Q: What does HSE06 hybrid DFT give for F on O's site next to Mg on Si's site in α-quartz SiO2 (P3221) (in its lowest form at each charge) (remark: not checked against measurements)?
A: The relaxation volume (charge -1, Fermi level at the valence band top) is 19.4 Å³, the relaxation volume (charge -1, Fermi level at the conduction band bottom) is 2.6 Å³, the slope of the formation energy with tensile biaxial strain in the (001) plane (charge -1, Fermi level at the valence band top) is -87 meV/%, the slope of the formation energy with tensile strain under uniaxial stress along [100] (charge -1, Fermi level at the valence band top, minimum over orientations) is -62 meV/% and the slope of the formation energy with tensile strain under uniaxial stress along [100] (charge -1, Fermi level at the valence band top, maximum over orientations) is -6 meV/%.

Q: What does r2SCAN meta-GGA give for the vacancy-sulfur pair (Va(Ga)–S(N)) in GaN (ground-state configuration in each charge state) (remark: not checked against measurements)?
A: The relaxation volume (charge 0) is 9.0 Å³, the slope of the formation energy with tensile biaxial strain in the (001) plane (charge 0) is -160 meV/%, the slope of the formation energy with tensile strain under uniaxial stress along [100] (charge 0, minimum over orientations) is -71 meV/% and the slope of the formation energy with tensile strain under uniaxial stress along [100] (charge 0, maximum over orientations) is -31 meV/%.

Q: What does r2SCAN meta-GGA give for a carbon interstitial defect (Cᵢ) in Ag (Fm3̄m) (ground-state configuration, C adjacent to 6 Ag) (remark: rough, from a coarse k-mesh)?
A: The relaxation volume is 7.1 Å³.

Q: What does HSE06 hybrid DFT give for the lithium-vacancy pair (Liᵢ–Va(Si)) in Si (ground-state configuration in each charge state) (remark: the spin is unsure)?
A: The relaxation volume (charge +1, Fermi level at the valence band top) is 5.3 Å³, the relaxation volume (charge +1, Fermi level at the conduction band bottom) is 2.4 Å³, the slope of the formation energy with tensile biaxial strain in the (001) plane (charge +1, Fermi level at the valence band top) is -41 meV/%, the slope of the formation energy with tensile strain under uniaxial stress along [110] (charge +1, Fermi level at the valence band top, minimum over orientations) is -58 meV/% and the slope of the formation energy with tensile strain under uniaxial stress along [110] (charge +1, Fermi level at the valence band top, maximum over orientations) is 20 meV/%.

Q: What does HSE06 hybrid DFT give for a mercury atom occupying a germanium lattice site (Hg(Ge)) in rutile GeO₂ (ground-state configuration in each charge state) (remark: not checked against measurements)?
A: The relaxation volume (charge 0) is 11.3 Å³.

Task: estimate the r2SCAN meta-GGA result for Oᵢ diffusion in NiSi (Pnma) (at the top of the highest barrier on the 3D diffusion pathway, 1 Si and 2 Ni neighboring O) (remark: rough, from a coarse k-mesh).
Answer: relaxation volume 11.0 Å³

Task: estimate the r2SCAN meta-GGA result for Al on Si's site next to interstitial C in 4H-SiC (P63mc) (in its lowest form at each charge) (remark: not checked against measurements).
Answer: relaxation volume (charge +1, Fermi level at the valence band top) 14.1 Å³, relaxation volume (charge +1, Fermi level at the conduction band bottom) 14.5 Å³, slope of the formation energy with tensile biaxial strain in the (001) plane (charge +1, Fermi level at the valence band top) -317 meV/%, slope of the formation energy with tensile strain under uniaxial stress along [100] (charge +1, Fermi level at the valence band top, minimum over orientations) -129 meV/% and slope of the formation energy with tensile strain under uniaxial stress along [100] (charge +1, Fermi level at the valence band top, maximum over orientations) -125 meV/%

Q: What does HSEsol give for Cl on O's site next to Zn on Ga's site in β-Ga2O3 (C2/m) (in its lowest form at each charge) (remark: not checked against measurements)?
A: The relaxation volume (charge +2, Fermi level at the valence band top) is 11.5 Å³, the relaxation volume (charge +2, Fermi level at the conduction band bottom) is 25.7 Å³, the slope of the formation energy with tensile biaxial strain in the (001) plane (charge +2, Fermi level at the valence band top) is -124 meV/% and the slope of the formation energy with tensile strain under uniaxial stress along [100] (charge +2, Fermi level at the valence band top) is 32 meV/%.

Q: What does DD-r2SCAN give for Al on Mg's site next to F on O's site in MgO (Fm-3m) (in its lowest form at each charge) (remark: not checked against measurements)?
A: The relaxation volume (charge 0) is 9.6 Å³, the slope of the formation energy with tensile biaxial strain in the (001) plane (charge 0, minimum over orientations) is -205 meV/%, the slope of the formation energy with tensile biaxial strain in the (001) plane (charge 0, maximum over orientations) is -46 meV/%, the slope of the formation energy with tensile strain under uniaxial stress along [110] (charge 0, minimum over orientations) is -127 meV/% and the slope of the formation energy with tensile strain under uniaxial stress along [110] (charge 0, maximum over orientations) is -14 meV/%.

Task: estimate the r2SCAN meta-GGA result for the tin-nitrogen pair (Sn(C)–N(C)) in C (Fd3̄m) (ground-state configuration in each charge state).
Answer: relaxation volume (charge 0) 18.3 Å³, slope of the formation energy with tensile biaxial strain in the (001) plane (charge 0, minimum over orientations) -997 meV/%, slope of the formation energy with tensile biaxial strain in the (001) plane (charge 0, maximum over orientations) -762 meV/%, slope of the formation energy with tensile strain under uniaxial stress along [110] (charge 0, minimum over orientations) -571 meV/% and slope of the formation energy with tensile strain under uniaxial stress along [110] (charge 0, maximum over orientations) -355 meV/%

Task: estimate the HSE06 hybrid DFT result for a lanthanum atom occupying an aluminum lattice site (La(Al)) in corundum (Al₂O₃) (ground-state configuration in each charge state) (remark: not checked against measurements).
Answer: relaxation volume (charge 0) 18.0 Å³, slope of the formation energy with tensile biaxial strain in the (001) plane (charge 0) -611 meV/% and slope of the formation energy with tensile strain under uniaxial stress along [100] (charge 0) -214 meV/%

Task: estimate the r2SCAN meta-GGA result for Clᵢ diffusion in V₂AlC (P6₃/mmc) (3D migration, highest saddle point, Cl with 6 V neighbours, host C atoms relaxed off-site) (remark: rough, from a coarse k-mesh).
Answer: relaxation volume 19.0 Å³